- tetragonal ordered Sn0.25Ge0.75 in P-4m2, no. 115: OFR2 formation energy 0.0 eV/atom